N vacancy near the interface of SiO2 on Si3N4 (model 2), at a depth of 2.2 Å in amorphous Si₃N₄ from interface 2, 3-fold coordinated by Si
functional: HISS
remark: one site in one model; shallow levels aren't counted; the defect moves or rebonds away from this site
thermodynamically stable charge state with EF at the valence band maximum of amorphous Si₃N₄: 3 e
thermodynamically stable charge state for EF at the a-Si₃N₄ CBM: -3 e